Q: What does GGA-PBEsol give for CuAu-ordered GaAlN2?
A: The low-frequency dielectric constant is 9.3.

Q: What does GGA-PBE give for AlB2N2P (I-4m2, #119) (remark: doubtful)?
A: The low-frequency dielectric constant is 11.6.

Q: What does GGA-PBEsol give for Cs2RbI3 (P-3m1, #164)?
A: The low-frequency dielectric constant is 8.2.

Q: What does GGA-PBEsol give for K4Li4Te3S (I4mm, #107)?
A: The low-frequency dielectric constant is 9.7.